First-principles data

- Ca2SiP4 (I-42d): G₀W₀@r2SCAN minimum direct gap from r²SCAN-based G₀W₀ 1.55 eV, smallest vertical gap minus band gap by single-shot GW on r2SCAN orbitals 0.00 eV
- LuHfTaO6 (C2/c), start: r²SCAN: G₀W₀@r2SCAN minimum direct gap from r²SCAN-based G₀W₀ 6.21 eV, smallest vertical gap minus band gap by single-shot GW on r2SCAN orbitals 0.04 eV
- Ba3SrO4 (Pm-3m): G₀W₀@r2SCAN minimum direct gap from r²SCAN-based G₀W₀ 4.05 eV, smallest vertical gap minus band gap by single-shot GW on r2SCAN orbitals 0.00 eV
- low-cristobalite aluminum phosphate: G₀W₀@r2SCAN minimum direct gap from r²SCAN-based G₀W₀ 9.50 eV, smallest vertical gap minus band gap by single-shot GW on r2SCAN orbitals 0.00 eV